First-principles data

L12 NbRu3, point defect Si_{Nb}, 12.5% Si by MVS -> density of states within about 0.4 eV of the Fermi level 1.051 states/eV per atom
AuAg5In2 (No. 55) by r²SCAN+D3(BJ)-ATM -> density of states within about 0.4 eV of the Fermi level 0.273 states/eV per atom
Y3MnAu5 (No. 148), point defect Cd_{Au} (8-fold site), 1 in 20 by GGA-PBEsol -> density of states within about 0.4 eV of the Fermi level 0.624 states/eV per atom, spin polarisation near the Fermi level -9.88 %, net spin moment of the cell 15.63 μB, largest spin moment on one atom 3.918 μB
V3W5 (No. 229), point defect Hf_{V}, 1 in 12 by GGA-PBEsol -> density of states within about 0.4 eV of the Fermi level 0.660 states/eV per atom
TaCo2 (No. 227), point defect Re_{Co}, 1 in 16 by HSE -> density of states within about 0.4 eV of the Fermi level 0.460 states/eV per atom, spin polarisation near the Fermi level 38.38 %, largest spin moment on one atom 2.179 μB
Y2ScRh3 (No. 123) by r²SCAN -> density of states within about 0.4 eV of the Fermi level 0.445 states/eV per atom
GdCo9Si2 (No. 141), point defect Ni_{Co} (12-fold site), 1 in 18 by r²SCAN -> density of states within about 0.4 eV of the Fermi level 0.945 states/eV per atom, spin polarisation near the Fermi level -52.90 %, net spin moment of the cell 34.83 μB, largest spin moment on one atom 6.665 μB
TiCuB (No. 63), point defect Ga_{B}, 1 in 10 by r²SCAN+D3(BJ)-ATM -> density of states within about 0.4 eV of the Fermi level 0.314 states/eV per atom
TaWMoP3 (Pmm2), neutral Ta interstitial, 48-atom cell by r²SCAN+D3(BJ)+SOC -> density of states within about 0.4 eV of the Fermi level 0.408 states/eV per atom
WCr4Al (F-43m) by SCAN+rVV10 -> density of states within about 0.4 eV of the Fermi level 0.588 states/eV per atom
Sr2Pd (No. 62) by r²SCAN -> density of states within about 0.4 eV of the Fermi level 0.526 states/eV per atom
WNi7 (No. 187), point defect Pd_{Ni} (site 3 of 3), 1 in 21 by GGA-PBEsol -> density of states within about 0.4 eV of the Fermi level 1.276 states/eV per atom
Mg14NbGa (No. 187), point defect Vac_{Mg}^{0} (next to 12 Mg), 32-atom cell by GGA-PBEsol (remark: doubtful: the average over energy may be far from the value at the Fermi level itself, and can even change the other way) -> density of states within about 0.4 eV of the Fermi level 0.475 states/eV per atom
SrAgIn2 (Cmcm) by optB88-vdW -> density of states within about 0.4 eV of the Fermi level 0.403 states/eV per atom
Zr2Pd9Ag (P4/mmm), Zn substituting for Pd (site 3 of 4), 1 in 18 by r²SCAN -> density of states within about 0.4 eV of the Fermi level 0.340 states/eV per atom
Ca2MnNi3As4 (C222) by r²SCAN -> density of states within about 0.4 eV of the Fermi level 0.400 states/eV per atom, spin polarisation near the Fermi level 13.45 %, largest spin moment on one atom 3.702 μB